DFT results

Task: estimate the PBEsol result for cesium strontium iodide (Cmcm, No. 63).
Answer: low-frequency dielectric constant 6.7

Q: What does r2SCAN give for CaB2SiO6 (R-3, No. 148) ((11-20)-plane biaxial strain: +1%)?
A: The length of lattice vector c is 15.47 Å, the density is 3.226 g/cm3, the average nearest-neighbor distance is 1.519 Å, the smallest first-neighbour distance of silicon is 1.783 Å, the longest Si bond length in the first coordination shell is 1.805 Å and the out-of-plane strain normal to (11-20) is -0.498 %.